First-principles data

DD-RSH-CAM gives Cl replacing N in wurtzite gallium nitride (remark: a further charge may be stable) a highest stable charge of 2 e and a lowest stable charge of 0.00 e.
LAK on r2SCAN geometries gives an O atom (bonded to 2 Ga and 1 Zn at 1.85 to 2.01 Å) in amorphous In-Ga-Zn oxide (In:Ga:Zn = 1:3:2) (defect-free, quenched sample 2) (remark: such values missed their lab check; a learned potential made the glass) a quadrupole coupling C_Q of ¹⁷O of 4.05 MHz.
rev-vdW-DF2 gives SiCl2I adsorbed on Si-terminated C54-TiSi2(111) a net Bader charge on the adsorbate of -0.49 e, a work function change on adsorption (one adsorbate per 1.36 nm²) of 0.49 eV and a highest harmonic wavenumber of the adsorbate of 465 cm-1.
DD-r2SCAN predicts that P$_\text{i}$ migration in monoclinic hafnium oxide (path: the lowest for long-range travel within one plane, charge -1) (remark: not checked against measurements) has a migration barrier of 1.67 eV, a migration volume (positive if pressure raises the barrier) of 14.5 Å³, a slope of the migration barrier with tensile biaxial strain in the (001) plane of -132 meV/% and a slope of the migration barrier with tensile strain under uniaxial stress along [100] of -155 meV/%.
r2SCAN + T-matrix predicts that Y on Ge's site in diamond-cubic Ge (space group Fd-3m) (charge +1, Y relaxed off the site) (remark: not checked against measurements; rough, as an atom is too loosely held to be harmonic; sensitive to a small gap between the defect's levels) has a resonant phonon-scattering frequency of 0.90 THz.
PBEsol gives Zn$_\text{i}$ migration in alpha-quartz silica (path: the lowest for long-range travel along one line, charge +2) (remark: not checked against measurements) a lowest principal value of the saddle's elastic dipole less the ground state's orientation average (positive if it expands the crystal) of -2.1 eV, a middle principal value of the saddle's elastic dipole less the ground state's orientation average (positive if it expands the crystal) of -1.6 eV and a highest principal value of the saddle's elastic dipole less the ground state's orientation average (positive if it expands the crystal) of 1.9 eV.
transition-state theory on HSE06-D3(BJ)//r2SCAN+rVV10 predicts that tetrakis(dimethylamido)hafnium adsorbed on a full inhibitor layer of acetylacetone (enol) (bound by Hacac + OH* → C5H7O2* + H2O; 2.8 per nm²) on wurtzite-structure (B4) CoO(0001) with 5.7 bridging OH per nm², standing in for the native oxide of cobalt (supercell area of 1.40 nm²) (remark: not checked against measurements; with estimated vibrations) has a log10 of the rate constant of molecular desorption in s⁻¹ (150 °C) of 12.1.
PBEsol + Boltzmann transport with a constant mean free path gives C14 Laves phase Na2Ba (space group P63/mmc) (r2SCAN structure) (remark: not checked against measurements; a lower, magnetic state may exist) a transverse orbital magnetoresistance Δρ/ρ (averaged over three axes, with field times mean free path at 100 T nm) of 5.5 %, a transverse orbital magnetoresistance Δρ/ρ (averaged over three axes, with field times mean free path at 1000 T nm) of 110 %, a longitudinal orbital magnetoresistance Δρ/ρ (averaged over three axes, with field times mean free path at 100 T nm) of 2.5 % and a longitudinal orbital magnetoresistance Δρ/ρ (averaged over three axes, with field times mean free path at 1000 T nm) of 28 %.